Calculated properties

Formula, System, Theory, Remark, "Substitution energy (Pt taken from solid Pt, Ni returned to ferromagnetic solid Ni) [eV]"
Pt in place of one Ni atom in the top plane of the Ni-terminated δ-Ni2Si(100) surface, axes b < a < c, RPBE on rescaled rev-vdW-DF2 geometries, "the same calculation in rev-vdW-DF2 missed its lab check on pure metals; the clean slab may be magnetic; run without spin, though it may be magnetic", -0.43